Simulation summary

Compound; Symmetry; System; Theory; Remark; Net magnetic moment [μB/atom]
ErRu2Si2; I4/mmm; (100) surface, 8.3 Å film; DFT (PBEsol); -; 0.51
Ca2CrNbO6; P21/c; (010) surface, 5.5 Å film; hybrid DFT (HSE06); not the ground state; 0.30
Mn4RhCo3; I4/mmm; (100) surface, 8.1 Å film; DFT (PBEsol); -; 1.97
Pt2NiZn; I4/mmm; (100) surface, 3.9 Å film; hybrid DFT (HSE06); -; 0.36
PtNi2; C2/m; (100) surface, 11.6-Å-thick slab; hybrid DFT (HSE06); doubtful: the cells may be in different spin or electronic states, so their differences needn't come from the stated change; 0.83
Sc5FeZn4; P4/mmm; (110) surface, 9.1-Å-thick slab; hybrid DFT (HSE06); -; 0.02
Co2B; I4/mcm; (100) surface, 4.9-Å-thick slab; DFT (r2SCAN); -; 0.90
TiGe2; -; (0001) film, about 11 Å thick, with V for the outermost Ti; hybrid DFT (HSE06); -; 0.24
ScFeC2; P4/nmm; (100) surface, 9.9-Å-thick slab; hybrid DFT (HSE06); -; 0.56
Ca2ScOsO6; P21/c; (010) surface, 5.6-Å-thick slab; r²SCAN+D3(BJ)-ATM; not the ground state; 0.30
ZrTi2N3; P-62c; -; MS0; -; 0.31
FePt3Ga; C2/c; -; HISS; -; 0.86
Ti2RhNiSb2; R3m; (11-20) surface, 10.5 Å film; DFT (r2SCAN); -; 0.10
Ba2SrMnO6; Fm-3m; -; DFT (r2SCAN); -; 0.10
Co3Ni; Pm-3m; (111) surface, 8.0-Å-thick slab; DFT (PBEsol); -; 1.43
CrMnNi4; Amm2; -; DFT (r2SCAN); doubtful; 0.33